First-principles data

r2SCAN predicts that Bi2RuO5 (P2_1/c) has an atomic volume of 14.7 Å^3/atom. r2SCAN+rVV10 predicts that La5Se7 (C2/m) has an atomic volume of 30.0 Å^3/atom. r2SCAN gives Co3IrGa4 (I4/mmm) a Co 3d PDOS at E_F (states/eV/Co atom) of 0.42, an Ir 5d PDOS at E_F (states/eV/Ir atom) of 0.30, a Ga 4s PDOS at E_F (states/eV/Ga atom) of 0.013 and a Ga 4p PDOS at E_F (states/eV/Ga atom) of 0.11. r2SCAN gives La2NbRh3As4 (P-4m2) a ΔH_f of -1.02 eV atom⁻¹. r2SCAN+rVV10 shifted to the HSE06 gap predicts that Cs2YPuS4 (P2/m) has a long-wavelength refractive index of 2.20, an electronic part of the relative permittivity (ε_el) of 4.84, a n(589 nm) of 2.42, a birefringence in the long-wavelength limit of 0.140, a birefringence at a wavelength of 589 nm of 0.288 and a lowest photon energy with direct absorption coefficient α_dir ≥ 1 μm⁻¹ of 2.08 eV. r2SCAN gives RbMnZnH6 (P-6m2) an electron effective mass m_n* (density of states) of 6.0 m₀, a conduction-band effective DOS at 300 K of 3.7e+20 per cm³, an energy distance to the next-lowest conduction band with the same spin orientation of 0.00 eV, an effective hole mass of 1.4 m₀, a m_dh* of 3.3 m₀ and an effective density of states for holes at T = 300 K of 1.5e+20 per cm³. r2SCAN+rVV10 predicts that Rb10Te4Se (I4/m) has an E_hull of 10 meV/atom, an atomization energy per atom of 2.60 eV atom⁻¹, a mass density of 3.27 g/cm³ and a DFT+SOC formation energy of -1.197 eV atom⁻¹. HSE06 gives Ca2CeO4 (Pbam) a theoretical energy gap of 4.13 eV.